Computed values

crystal, space group, case, theory, remark, work function Φ [eV]
Co3Ni, "I4/mmm, #139", "(100)-oriented surface, 5.2 Å film", HSE, doubtful, 4.28
Ti2MoAl3, -, "slab model of the (100) surface, about 8 Å thick (on the ordered crystal's own axes), with Ga for the outermost Al", LDA, -, 4.30